Computed values

wurtzite GaN (space group P63mc), Ca on Ga's site next to P on N's site, charge +1, C1 symmetry, local vibrational mode: the 3rd highest of 3, in a phonon gap; PBEsol at r2SCAN's lattice (remark: its lab check passed, but had no case like this); harmonic wavenumber: 430 cm-1
beta-Ga2O3 (space group C2/m), point defect P_O, charge +1, on the O site with 3 Ga at 1.84 to 1.94 Å, atom: Ga with 5 O at 1.87 to 2.38 Å and 1 P at 2.24 Å, 2.2 Å from the defect; PBEsol ΔSCF on r2SCAN geometries (remark: such values missed their lab check, which had only other elements); ΔE_B(Ga 2p) relative to the same site in the perfect lattice: 0.26 eV; ΔE_B(Ga 2p) relative to the perfect-crystal Ga site average: 0.20 eV
gas-phase bond fission of CF3CHFCF3 yielding CF3CHCF3 + F, parent molecule: 1,1,1,2,3,3,3-heptafluoropropane; r2SCAN-D4//ωB97X-D3(BJ) (remark: not checked against measurements); dissociation energy at 0 K: 4.46 eV
diamond cubic Si (space group Fd-3m), Zn_Si–O_i, charge -1, spin 1/2, about Cs symmetry, nucleus: Si with 4 Si at 2.36 to 2.37 Å, 5.56 Å from the atom with the most spin; DFT-HSE06 (remark: the isotropic part lacks core polarization); weakest principal silicon-29 hyperfine coupling: -34.8 MHz; ²⁹Si A-tensor principal component of second-largest magnitude: -37.1 MHz; largest-magnitude principal value of the ²⁹Si hyperfine tensor: -53.6 MHz
Ta_Mo in free-standing monolayer 2H-MoS2 under 4% biaxial tensile strain; DFT-HSE06 (remark: such sites, shapes and spins missed their lab check); μ_spin, net, at charge -1: 0.0 μB; Ta–S bond length to the nearest neighbor (q = -1): 2.46 Å; Bader charge of Ta for the defect in charge state -1: 1.94 e
amorphous mixed oxide of indium, gallium and zinc in the atomic proportions 1:3:2, Zn atom (bonded to 4 O; 3.94 Å from the defect) at interstitial H (charge -1; as a hydroxyl; nearest metals Zn at 2.6 Å, In at 2.6 Å, In at 2.7 Å, Ga at 3.0 Å and Ga at 3.1 Å); DFT-r2SCAN (remark: not checked against measurements; a learned potential made the glass; metals trap two of the electrons, and in HSE06 such forms are almost never as stable as charge +1; without the cell's charged background, about 0.2 eV higher per unit of positive charge; with the core hole its sign may differ); Zn 1s XPS binding energy shift (initial-state approximation) referenced to the mean of all Zn sites in the defect-free film: -0.07 eV; initial-state chemical shift of the Zn 1s XPS binding energy from the same atom's defect-free value: 0.16 eV
the gas-phase dissociative ionization e⁻ + SeH(CF3) → Se(CF3) + H⁺ + 2 e⁻; r2SCAN-D4//ωB97X-D3(BJ) (remark: not checked against measurements); thermochemical threshold E_th(0 K): 16.87 eV
Ru (space group P6_3/mmc), H_i–H_i defect pair, 96-site supercell, 5.16 Å apart, sharing no host neighbours, each H beside 6 Ru; PBEsol on rescaled r2SCAN geometries (remark: not checked against measurements); E_bind (> 0 attractive, < 0 repulsive): -0.005 eV
adsorbed H2O on clean IrO2(110), coverage 0.83 per nm², intact; r2SCAN+rVV10 (remark: the thin slab distorts); net atoms-in-molecules (Bader) charge on the adsorbate: 0.13 e; adsorbate-induced work function change: -0.39 eV
InGaZnO4 in a low-density amorphous state at 4.75 g/cm³, O atom (bonded to 1 In, 1 Ga and 2 Zn; 3.04 Å from the defect) at an O vacancy holding two H (charge +2; as one H on metal and a hydroxyl; the missing O was bonded to 2 In and 1 Ga; nearest metals Ga at 1.7 Å, In at 2.0 Å, In at 2.3 Å, In at 3.6 Å and Zn at 4.6 Å); DFT-r2SCAN (remark: such values missed their lab check; a learned potential made the glass); C_Q (e²qQ/h) of ¹⁷O: -2.99 MHz; electric field gradient asymmetry parameter: 0.89
OH-terminated α-cristobalite SiO2(101) with 4.9 single Si-OH groups per nm², band of the bend of CH bonded to two C and Hf (mixed with the C-C stretch of CH bonded to two C and Hf; the highest in wavenumber of 6 such; 2 modes per cell) at the reacting site after the step O-Hf(C5H5)(NMe2)2* → O-HfH(C5H5)(NMe2)* + MeN=CH2 (earlier: HfCp(NMe2)3 binds at O-H and loses NMe2 as HNMe2), 1.6 nm² cell; r2SCAN+rVV10 (remark: such values missed their lab check in r2SCAN+rVV10; the product may have lower forms); harmonic vibrational frequency (intensity-weighted average): 1461 cm-1; harmonic wavenumber ν̃ of the deuterated analogue (D instead of H): 1350 cm-1
gaseous SnCl4(OH2), name: aquatetrachlorotin; ωB97M-V//ωB97X-D3(BJ); Cl 3p contribution to the orbital occupied by the extra electron in the fragmented anion: 49 %; Sn 5s contribution to the orbital occupied by the extra electron in the fragmented anion: 35 %; Sn 5p contribution to the orbital occupied by the extra electron in the fragmented anion: 12 %; ⟨r²⟩^(1/2) of the extra electron's orbital in the dissociated anion: 2.3 Å